Formula	Space group	System	Functional	Remark	Theoretical smallest direct gap [eV]
C2H8ClN5O	P-1, #2	uniaxial strain ∥ [001]: -4.5%	rVV10	doubtful: the cell isn't fully relaxed	4.317
TiHfScKO6	F-43m, #216	-	DFT (LDA)	-	1.145